Computed values

Calculations on an In atom (bonded to 5 O at 2.12 to 2.25 Å) in amorphous In-Zn oxide (In:Zn = 2:1) (defect-free, quenched sample 4) with HSE06 on r2SCAN geometries (remark: such values missed their lab check, which had only other elements; a learned potential made the glass) yield a ¹¹⁵In quadrupolar coupling constant C_Q of 201 MHz.

With r2SCAN molecular dynamics, we obtain for the recoil ejection of Cl from the surface of HCl/Ge(100) at a coverage of 6.3 HCl per nm² (starting from the clean p(2×2) buckled-dimer surface) (outermost Cl atom with 1 Cl-Ge bond to the surface, 4.796 eV recoil along the outward surface normal, 1.28 nm² cell, 0 K, single trajectory) an outward normal displacement of Cl at t = 10.31 fs of 0.51 angstrom, an outward normal displacement of Cl at t = 22.77 fs of 1.04 angstrom, an outward normal displacement of Cl at t = 38.17 fs of 1.56 angstrom, an outward normal displacement of Cl at t = 55.77 fs of 2.04 angstrom, an outward normal displacement of Cl at t = 77.77 fs of 2.52 angstrom and an outward normal displacement of Cl at t = 106.37 fs of 3.03 angstrom.

Calculations on an O atom (bonded to 3 Ga; 3.48 Å from the defect) at an O vacancy (charge +2; the missing O was bonded to 3 Ga; nearest metals Ga at 1.9 Å, Ga at 2.4 Å, Ga at 2.7 Å, Ga at 3.0 Å and Ga at 3.2 Å) in amorphous Ga2O3 with HSE06 on r2SCAN geometries (remark: such values missed their lab check; a learned potential made the glass) yield a NQCC C_Q for ¹⁷O of 5.31 MHz.

Calculations on the elementary step CH3O* → HCHO* + H* on the N-terminated (10-11) surface of ε-phase TaN with r2SCAN+rVV10//rev-vdW-DF2 (remark: not checked against measurements) yield a surface reaction energy ΔE, each adsorbate in its own cell of -0.76 eV.

With PBEsol on HSE06 geometries, we obtain for an O vacancy (charge 0; 2.6 Å into the amorphous Al2O3 from the interface; nearest its centre are Al at 1.5 Å, Al at 1.7 Å and O at 2.2 Å) in a stack of amorphous Al2O3 on an amorphous SiO2 substrate (remark: atoms' shifts narrowly missed their lab check; one small model of the interface) a defect-induced O 1s XPS binding energy shift in the initial-state approximation for the one atom of the lower-valued of 2 types located 3.3 Å from the center of the defect of -0.36 eV, an initial-state O 1s core-electron binding energy shift (ΔCEBE) induced by the defect on one atom lying 3.3 Å from its centre, the higher in value of 2 classes at that radius of -0.09 eV, a defect-induced O 1s XPS binding energy shift in the initial-state approximation for the one atom of the lower-valued of 2 types located 3.4 Å from the center of the defect of -0.18 eV, an initial-state O 1s core-electron binding energy shift (ΔCEBE) induced by the defect on one atom lying 3.4 Å from its centre, the higher in value of 2 classes at that radius of -0.11 eV and a defect-induced initial-state Al 2p CLS of a single atom at 3.4 Å from the centre of the defect of 0.07 eV.

With HSE06, we obtain for interstitial oxygen near the interface of SiO2 with Si0.75Ge0.25(001) pseudomorphically strained to Si (0.9 Å into the Si0.75Ge0.25 from interface 2, bonded to 2 Si at charge 0, Fermi level at the VBM of Si0.75Ge0.25, against O2 molecules) (remark: one site in one model; the defect moves or rebonds away from this site; not checked against measurements) an E_f (q = 0) of -3.68 eV.

With r2SCAN on HSE06 geometries, we obtain for Rh on Ga's site in wurtzite GaN (P63mc) (charge +1, spin 1/2, about C1 symmetry, nucleus: Ga with 4 N at 1.93 to 1.97 Å, 3.19 Å from the atom with the most spin) an e²qQ/h for ⁶⁹Ga of 11.1 MHz and a Voronoi atomic spin population ρ of -0.001 electrons.

With r²SCAN, we obtain for Au_Ti in antiferrodistortive strontium titanate (charge -3, atom: Ti with 6 O at 1.75 to 2.10 Å, 4.6 Å from the defect) a QTAIM atomic charge of Ti in the ground state of 2.23 e and a Δq_Bader(Ti) relative to the pristine bulk of -0.06 e.

Calculations on the reaction Si2H6* → 2 SiH3* on Si-terminated Mo3Si(110) precovered with 3.7 N(CH3)2 per nm² (1.35 nm² cell) with harmonic transition-state theory on RPBE//rev-vdW-DF2 (remark: the layer rearranges into a higher form than its reference, and a lower one may exist; an adsorbate has partly split; an adsorbed state may be short-lived; the search may have missed a lower arrangement of the layer) yield a decadic logarithm of the forward rate coefficient in s⁻¹ at 200 °C of 5.6, a decadic logarithm of the forward rate coefficient in s⁻¹ at 300 °C of 7.0 and a decadic logarithm of the forward rate coefficient in s⁻¹ at 400 °C of 7.9.

With PBEsol on HSE06 geometries, we obtain for Pd_Ti in rutile titanium dioxide (charge -1, spin 1/2, about D2h symmetry, nucleus: Ti with 6 O at 1.88 to 2.01 Å, 2.91 Å from the atom with the most spin, mean of 2 alike) (remark: hardly checked against measurements for such a metal) a ⁴⁷Ti isotropic hyperfine coupling constant of 1.29 MHz and an A_dip(⁴⁷Ti) (A∥ = A_iso + 2A_dip) of 0.42 MHz.

Calculations on silver (Fm-3m, no. 225) ([111] tensile deformation with full transverse and shear relaxation) with r²SCAN (remark: past the first instability in r2SCAN) yield a dilatation at 22.5% applied strain in tension of 14.3 %, a dilatation at 23.8% applied strain in tension of 15.3 % and a dilatation at 25% applied strain in tension of 16.2 %.

Calculations on an ordered monolayer of the thiol C18H38S (R-SH → RS* + ½ H2, R = octadecyl) on clean Nb(110) (Γ = 3.72 molecules nm⁻², 2/cell) with r2SCAN+rVV10 on rev-vdW-DF2 geometries (remark: this kind of calculation missed its lab check; such changes were mostly too negative) yield a coating-induced work function change of -2.03 eV.